First-principles data

Calculations on Rb2Pb2Te3 (space group Pnma) with r2SCAN+rVV10 yield a mass density of 5.75 g/cc, a formation energy ΔE<sub>cp</sub> relative to the most competing phases of 25 meV per atom and a cohesive energy E<sub>c</sub> of 2.98 eV atom⁻¹. Calculations on the calcium gallium oxide Ca<sub>2</sub>Ga<sub>2</sub>O<sub>5</sub> (space group #46) with DFT-r2SCAN yield a mass density of 4.57 g/cc, a formation energy ΔE<sub>cp</sub> relative to the most competing phases of 8 meV per atom and a cohesive energy E<sub>c</sub> of 5.28 eV atom⁻¹. Calculations on the calcium zinc scandium selenide Ca<sub>7</sub>ZnSc<sub>16</sub>Se<sub>32</sub> (space group #12) with DFT-r2SCAN yield a mass density of 4.24 g/cc, a formation energy ΔE<sub>cp</sub> relative to the most competing phases of 31 meV per atom and a cohesive energy E<sub>c</sub> of 4.87 eV atom⁻¹. Calculations on Cu2SiTe2S (space group Imm2) with r2SCAN+rVV10 yield a mass density of 5.44 g/cc, a formation energy ΔE<sub>cp</sub> relative to the most competing phases of 99 meV per atom, a cohesive energy E<sub>c</sub> of 3.70 eV atom⁻¹ and a density of states at the Fermi energy of 0.20 per eV per atom. With r2SCAN+rVV10, we obtain for the zinc zirconium niobium oxide ZnZrNb<sub>2</sub>O<sub>8</sub> (space group #3) a mass density of 5.63 g/cc, a formation energy ΔE<sub>cp</sub> relative to the most competing phases of 19 meV per atom and a cohesive energy E<sub>c</sub> of 6.60 eV atom⁻¹. With DFT-r2SCAN, we obtain for the Ti-Sn-Bi compound Ti<sub>6</sub>SnBi (space group #38) a mass density of 6.88 g/cc, a formation energy ΔE<sub>cp</sub> relative to the most competing phases of 22 meV per atom, a cohesive energy E<sub>c</sub> of 4.45 eV atom⁻¹ and a density of states at the Fermi energy of 0.51 per eV per atom. With r2SCAN+rVV10, we obtain for the strontium antimonide Sr<sub>2</sub>Sb (space group #139) a mass density of 4.42 g/cc, a cohesive energy E<sub>c</sub> of 3.27 eV atom⁻¹ and a density of states at the Fermi energy of 0.275 per eV per atom. With r2SCAN+rVV10, we obtain for BaSrInNbO6 (space group F-43m) a mass density of 6.33 g/cc, a formation energy ΔE<sub>cp</sub> relative to the most competing phases of 24 meV per atom and a cohesive energy E<sub>c</sub> of 6.02 eV atom⁻¹. With DFT-r2SCAN, we obtain for the zirconium nickel silicide ZrNiSi<sub>2</sub> (space group #55) a mass density of 5.95 g/cc, a formation energy ΔE<sub>cp</sub> relative to the most competing phases of 62 meV per atom, a cohesive energy E<sub>c</sub> of 5.64 eV atom⁻¹ and a density of states at the Fermi energy of 0.47 per eV per atom. With r2SCAN+rVV10, we obtain for CdGe<sub>2</sub>Te<sub>3</sub> (space group #71) a mass density of 6.66 g/cc, a formation energy ΔE<sub>cp</sub> relative to the most competing phases of 71 meV per atom, a cohesive energy E<sub>c</sub> of 2.97 eV atom⁻¹ and a density of states at the Fermi energy of 0.09 per eV per atom. With DFT-r2SCAN, we obtain for Ta6OsPt (space group Pm-3) a mass density of 17.88 g/cc, a formation energy ΔE<sub>cp</sub> relative to the most competing phases of -24 meV per atom, a cohesive energy E<sub>c</sub> of 8.13 eV atom⁻¹ and a density of states at the Fermi energy of 0.36 per eV per atom. With DFT-r2SCAN, we obtain for K2MnAs2 (space group Ibam) a mass density of 3.12 g/cc, a formation energy ΔE<sub>cp</sub> relative to the most competing phases of 119 meV per atom, a cohesive energy E<sub>c</sub> of 2.67 eV atom⁻¹ and a density of states at the Fermi energy of 0.39 per eV per atom.